Computed values

compound & symmetry & theory & modulus of elasticity in shear [GPa] & Young's modulus of elasticity [GPa] & Poisson's ratio & density ρ [g/cm^3] & bulk modulus (K) [GPa] & universal anisotropy index A^U \\
\hline
Y2MgPtO6 & #14 & DFT (r2SCAN) & 79.2 & 207 & 0.31 & 7.13 & 178 & 0.29 \\
MgS2O6F2 (magnesium fluorosulfate) & #147 & r²SCAN+rVV10 & 18.6 & 43.8 & 0.18 & 2.58 & 22.2 & 1.7 \\
Li4Ba3As4 & #71 & DFT (r2SCAN) & 27.1 & 66.0 & 0.22 & 4.58 & 38.5 & 0.47 \\
HoMnSi & #62 & DFT (r2SCAN) & 59.6 & 146 & 0.22 & 7.33 & 85.9 & 0.61 \\
Zr3VSe6 & R-3 & DFT (r2SCAN) & 44.2 & 106 & 0.20 & 5.78 & 58.2 & 0.16 \\
Li2TiF6 (lithium hexafluorotitanate) & #136 & DFT (r2SCAN) & 33.0 & 83.0 & 0.26 & 3.08 & 57.2 & 0.54 \\
Ca3Y3N5 & #2 & DFT (r2SCAN) & 59.7 & 147 & 0.23 & 4.08 & 91.6 & 0.29 \\
Sr2Au6AlSi & R-3m & DFT (r2SCAN) & 22.1 & 60.9 & 0.38 & 10.3 & 83.3 & 0.83 \\